First-principles data

We ran PBE+U on Gd$_{2}$FeIn$_{8}$ (space group P4/mmm) and found that its lattice parameter a is 4.629 Å and its c lattice constant is 12.36 Å.

We ran WC on La2IrSn4 (space group Amm2) (+3% biaxial strain in the (010) plane) and found that its D(E) averaged from about 0.2 eV below to about 0.2 eV above E$_{F}$ is 0.537 states/eV per atom.

We ran DFT-PBEsol on CsFeBr$_{4}$ (space group P4/mmm) and found that its computed band gap is 0.28 eV.

When Ca$_{2}$CrO$_{3}$F (space group P4/nmm) is calculated with PBE+U, the largest local magnetic moment (spin contribution) is 2.830 μ_B.

We ran DFT (LDA) on CuPt-ordered In2PAs (space group R3m) (-1% uniaxial strain along [0001]) (remark: doubtful: the gap is so narrow that the bands may be crossed or inverted) and found that its computed minimum vertical band gap is 0.029 eV.

We ran SevenNet-0 (machine-learned potential) on VMo$_{7}$N$_{8}$ (space group P3m1) and found that its C44 is 128.2 GPa, its Poisson's ratio (Voigt–Reuss–Hill average) is 0.336, its speed of sound (longitudinal, polycrystalline) is 7.795 km s⁻¹, its transverse acoustic velocity v$_{T}$ in polycrystalline form is 3.872 km s⁻¹ and its Debye temperature (elastic) is 598.4 K.

When ordered Sc$_{0.5}$In$_{0.5}$N (space group R$\bar{3}$m) (at 4 GPa) is calculated with DFT-HSE06, the computed minimum vertical band gap is 3.977 eV.

We ran EAM (force field) on Cu$_{2}$Co$_{3}$Pt (space group Cmmm) (remark: doubtful: it relaxed to a cell whose proportions differ from the given one's by over 8%) and found that its atomic volume is 11.6 Å3/atom.

When B$_{2}$PN (space group P$\bar{4}$m2) (-0.8% biaxial strain in the (001) plane) is calculated with DFT-r2SCAN, the conduction-band effective mass is 0.30 m_e.

We ran PBE+D3(BJ) on In₄TeSeS₂ (space group P3m1) (+1.5% equibiaxial strain in (0001)) and found that its ε$_{⊥}$ (normal to the (0001) plane) is -1.167 %.

We ran MACE-MPA-0 (machine-learned potential) on AlCoF₅ (space group Immm) and found that its atomic volume is 12.0 Å3/atom.

We ran WC on CsKBrI (space group P4mm) and found that its conduction-band effective mass is 0.36 m_e.

When In$_{2}$MoO$_{6}$ (space group P$\bar{3}$1m) is calculated with DFT-PBEsol, the atomic volume is 11.8 Å3/atom.

We ran DFT (LDA) on MnVAs$_{2}$ (space group P$\bar{3}$m1) (remark: doubtful: it includes the strain energy of another functional's geometry) and found that its ΔH$_{f}$ is -0.28 eV atom⁻¹.

We ran SevenNet-0 (machine-learned potential) on LiScZn$_{4}$Ge$_{4}$ (space group P4mm) and found that its ΔH$_{f}$ is -0.16 eV atom⁻¹.

We ran DFT-r2SCAN on SrHgBr3 (space group R3c) and found that its atomic volume is 35.8 Å3/atom.